Simulation summary

1. NiS₆F₂ [C2/m, monoclinic]: HLE16 electron effective mass m* 1.73 mₑ